LiAuZn2Ge (I4mm, no. 107) by HSE06 -> energy of formation -0.1 eV/atom
MoVSSe3 (P3m1, no. 156) by TM (remark: doubtful: it includes the strain energy of another functional's geometry) -> energy of formation -0.7 eV/atom
MnAl2SnO6 (R3, no. 146) by HSE06 -> energy of formation -2.4 eV/atom
CoB2 (Pmmn, no. 59) by SevenNet-l3i5 (machine-learned potential) (remark: doubtful: it relaxed to a cell whose proportions differ from the given one's by over 8%) -> energy of formation -0.3 eV/atom
PbMgSeTe (P4mm, no. 99) by r²SCAN -> energy of formation -0.8 eV/atom
CsAg2Br3 (Cmcm, no. 63) by SevenNet-0 (machine-learned potential) -> energy of formation -1.0 eV/atom
PbAsSe (Pnna, no. 52) by r2SCAN+rVV10 -> energy of formation 0.0 eV/atom
CuInGaTe4 (P222, no. 16) by LDA -> energy of formation -0.1 eV/atom
IrAsF6 (R-3) by r²SCAN -> energy of formation -1.7 eV/atom
SrPd2GaAl (I-4m2) by LDA -> energy of formation -0.7 eV/atom
Y2AuPd3 (P4mm, no. 99) by SevenNet-0 (machine-learned potential) -> energy of formation -0.9 eV/atom
BaYSb (I4/mmm, no. 139) by GAM -> energy of formation -0.5 eV/atom